DFT results

| Compound | Space group | Method | Volume [Å³/atom] |
|---|---|---|---|
| SiB4As3 | P-43m | r2SCAN+rVV10 | 13.4 |